* trigonal indium gallium aluminum nitride InGa₃Al₂N₆ in P3m1, under biaxial strain of +2.25% in the (0001) plane: DFT (PBE) hole mass (harmonic mean over directions) 0.718 m_e, energy relative to the unstrained cell 12.97 meV/atom, mean in-plane stress, positive in tension 7.486 GPa